crystal	space group	system	functional	density of states within about 0.2 eV of the Fermi level [states/eV per atom]
Pt₃RuZr₂Si₄	P4̄m2, #115	at 5 GPa	r²SCAN	0.323
Sn₄AgAuPd₂	P3̄m1, #164	-	mBEEF	0.355